First-principles data

DFT-r2SCAN run on La(SeO3)2 (space group P21/c) finished: electron occupation of the 2p subshell per oxygen atom = 4.8, band center ε_2p − E_VBM of occupied O states = -2.46 eV
r2SCAN+U run on CePu4O10 (cerium plutonium oxide) (space group I4/mmm) finished: electron occupation of the 5d subshell per cerium atom = 1.4, band center ε_5d − E_VBM of occupied Ce states = -3.40 eV, electron occupation of the 4f subshell per cerium atom = 0.8, band center ε_4f − E_VBM of occupied Ce states = -1.74 eV, electron occupation of the 6d subshell per plutonium atom = 1.3, band center ε_6d − E_VBM of occupied Pu states = -3.52 eV
r2SCAN+rVV10 run on C6H15AgF6N3P (space group P-1) finished: electron occupation of the 4d subshell per silver atom = 9.9, band center ε_4d − E_VBM of occupied Ag states = -2.07 eV, electron occupation of the 2p subshell per carbon atom = 2.9, band center ε_2p − E_VBM of occupied C states = -5.50 eV, electron occupation of the 3p subshell per phosphorus atom = 0.8, band center ε_3p − E_VBM of occupied P states = -9.35 eV
DFT-r2SCAN run on Y2NiAl8 intermetallic (space group P4/mmm) finished: electron occupation of the 4d subshell per yttrium atom = 2.7, occupied Y 4d band center relative to the Fermi level = -2.61 eV, electron occupation of the 3d subshell per nickel atom = 8.9, occupied Ni 3d band center relative to the Fermi level = -2.81 eV, electron occupation of the 3p subshell per aluminum atom = 2.1, occupied Al 3p band center relative to the Fermi level = -3.46 eV
r2SCAN+rVV10 run on Si2Se (space group Cmcm) finished: electron occupation of the 3p subshell per silicon atom = 2.7, electron occupation of the 4p subshell per selenium atom = 4.4, occupied Se 4p band center relative to the Fermi level = -3.56 eV
DFT-r2SCAN run on CsAuI4O12 (space group P-1) finished: electron occupation of the 2p subshell per oxygen atom = 4.9, band center ε_2p − E_VBM of occupied O states = -2.31 eV
DFT-r2SCAN run on UW4C4 (space group P4/m) finished: electron occupation of the 6d subshell per uranium atom = 2.6, electron occupation of the 5f subshell per uranium atom = 2.9, occupied U 5f band center relative to the Fermi level = -1.20 eV, electron occupation of the 5d subshell per tungsten atom = 4.7, occupied W 5d band center relative to the Fermi level = -4.17 eV, electron occupation of the 2p subshell per carbon atom = 3.2
DFT-r2SCAN run on HfCuAu2 intermetallic (space group Pmmn) finished: electron occupation of the 5d subshell per hafnium atom = 3.2, occupied Hf 5d band center relative to the Fermi level = -3.21 eV, electron occupation of the 3d subshell per copper atom = 9.7, occupied Cu 3d band center relative to the Fermi level = -3.01 eV, electron occupation of the 5d subshell per gold atom = 9.5, occupied Au 5d band center relative to the Fermi level = -5.45 eV